Simulation summary

According to PBE, PtRuGeSi in No. 4 has a formation energy from the elements of -0.4 eV/atom.
According to rVV10, a two-dimensional crystal of orthorhombic WTe2 (1L) (remark: doubtful: it includes the strain energy of another functional's geometry) has a formation energy from the elements of 0.1 eV/atom.
At the r²SCAN level, Sc substituting for Cr in rutile CrO2 in P42/mnm (1 in 8) shows a density of states within about 0.4 eV of the Fermi energy of 0.307 states/eV per atom, a degree of spin polarisation around EF of 99.96 %, a net μ_spin per cell of 13 μB and a largest local spin magnetic moment μ_spin of 2.278 μB.
At the MACE-MPA-0 (machine-learned potential) level, h-ZrRuP in P-62m shows an atomic volume of 15 Å3/atom.
At the PBE level, a (1 1 0) slab of zinc blende InSb in No. 216 (4.7 Å thick layer) shows an average nearest-neighbor distance ⟨dNN⟩ of 2.825 Å, a vertical distance between the film's topmost and bottommost nuclei of 2.989 Å and a shortest interatomic distance of 2.825 Å.
At the LDA level, the (010) surface of FeB-type TiSi in Pnma (5.4 Å film) (remark: doubtful: it includes the strain energy of another functional's geometry) shows a surface energy per unit area of 2.4 J/m².
At the r²SCAN level, a neutral Ge-on-Si antisite (next to 2 Ge and 8 Mo) in Mo8V2Ge3Si3 in No. 5 (32 atoms per supercell, pure elements as reference) shows a formation enthalpy of 0.8 eV.
According to PET-OMat-S (machine-learned potential), a neutral Hf monovacancy in ZrHfO4 in No. 113 (24 atoms per supercell, pure elements as reference) has a formation enthalpy of 17.0 eV.
At the revPBE level, Pd4SiGe3 in R3 (remark: doubtful: it includes the strain energy of another functional's geometry) shows an alloy formation enthalpy from the P213 parent compounds PdSi and PdGe of 5.025 meV/atom.
According to PET-OMat-S (machine-learned potential), Ca2BrCl3 in Pm has an atomic volume of 30 Å3/atom.
According to r²SCAN, SnAl3Ni4 in No. 229 has a lattice constant a of 5.875 Å.
At the HSE06@PBE level, a two-dimensional crystal of Ga2In2Se3Te in No. 6 (1L) shows a computed E_gap of 1.8 eV.
At the r²SCAN level, Ga5BiAl2O12 in R3 (remark: doubtful: it includes the strain energy of another functional's geometry) shows a formation energy from the elements of -2.2 eV/atom.
At the optB88-vdW level, Na3As in No. 194 shows a computed width of the largest electronic gap close to EF of 0.245 eV and a computed HOMO-LUMO energy gap ΔEHL of 0.245 eV.
At the PBE+D3 level, a (1 1 1) slab of vacancy-ordered double perovskite SnCs2Cl6 in No. 225 (11.9 Å thick layer) shows a surface energy per unit area of 0.2 J/m².
At the r²SCAN level, a (1 0 0) slab of PNbS4 in No. 82 (11.3 Å thick layer) (remark: doubtful: the cells may differ in a second way, such as a distortion that only some of them made, so their differences needn't come from the stated change) shows an EA of 5.5 eV.
At the r²SCAN level, Sn-site Ga in stannite SnCdCu2Se4 in No. 121 (1 out of 4) shows a substitution energy of -0.6 eV.
According to r²SCAN+D3(BJ), ZnSn7O8 in No. 25 has a formation energy from the elements of -1.4 eV/atom.
According to PBE, YInSc2N4 in No. 65 has a lattice constant a of 6.536 Å, a b-axis length of 9.430 Å, a lattice parameter c of 3.313 Å, a density of 5.688 g/cm^3, an average nearest-neighbor distance ⟨dNN⟩ of 2.324 Å and an average distance d_avg from Y to the 6 nearest atoms of 2.336 Å.
According to PBE, a (0 0 1) slab of B1 MgO (4.2 Å thick layer) has an ionisation energy of 5.3 eV. When MgO (Fm-3m) is measured, the ionisation energy is 6.7 eV (MIES).
According to PBE+D3(BJ), a two-dimensional crystal of HfTe2 in No. 164 (5-layer-thick film) has an energy of cleavage of 0.5 J/m².
At the r²SCAN+D3(BJ) level, a two-dimensional crystal of ZnCdCl2Br2 in No. 8 (1L) shows a formation energy from the elements of -1.2 eV/atom.
At the r²SCAN+rVV10 level, a (0 0 1) slab of orthorhombic NiSi in No. 62 (5.6 Å thick layer) shows a work function φ of 4.5 eV. Experiment gives NiSi (Pnma) a work function of 4.84 eV.
At the PBE+D3(BJ) level, a neutral O interstitial defect in t-Se (27-atom simulation cell) shows a computed width of the largest electronic gap close to EF of 0.934 eV and a computed HOMO-LUMO energy gap ΔEHL of 0.934 eV. Experimentally, undoped Se (grey (trigonal), P3121) has a band gap of 1.8 eV.
At the PBE level, a (1 1 1) slab of AgAl3 in No. 221 (9.3 Å thick layer) (remark: doubtful: it includes the strain energy of another functional's geometry) shows a surface energy per unit area of 0.5 J/m².
At the PET-OMat-S (machine-learned potential) level, ZnPtCa2 in No. 38 shows an atomic volume of 25 Å3/atom.
At the PBE+D3(BJ) level, MoWS2Se2 in No. 6 (remark: doubtful) shows an electron band mass of 0.78 mₑ.
At the PET-MAD-S 1.6+D3(BJ) (machine-learned potential) level, NaRbH2 in No. 123 (remark: doubtful: the cell and its end members may not have kept one structure) shows an alloy formation enthalpy from the Fm-3m parent compounds NaH and RbH of 114.7 meV/atom.
According to RPBE, a (1 0 0) slab of CuLaOSe in No. 129 (4.0 Å thick layer) has a computed E_gap of 1.3 eV. When bulk CuLaOSe (ZrCuSiAs type, P4/nmm) is measured, the band gap is 2.8 eV.
At the MACE-MPA-0 (machine-learned potential) level, a neutral Ge vacancy (site 3 of 3) in SnGe3Si8 in P3m1 (36-atom cell, from the pure elements) shows a formation enthalpy of 2.7 eV.
At the PET-OMat-S (machine-learned potential) level, ZnHg4Se5 in No. 160 shows a bulk modulus of 43 GPa.
At the SevenNet-0 (machine-learned potential) level, Si-site Ga (next to 1 Ge and 3 Si) in SiGe in No. 160 (biaxially strained by +0.5% in the (0001) plane ({111} in cubic notation), substituted fraction 1/16) shows a substitution energy of 0.1 eV.